DFT results

Within optB88-vdW//rev-vdW-DF2, N2O* → N2* + O* on EtCp-precovered Rh(111) (1.9 EtCp/nm²) (A = 1.57 nm²) (remark: the same calculation in rev-vdW-DF2 missed its lab check on clean surfaces' barriers; no saddle was found on the path; the clean surface's cell may differ in width) is found to have a gas-referenced peak energy of the proposed pathway relative to that on the bare surface of -0.47 eV.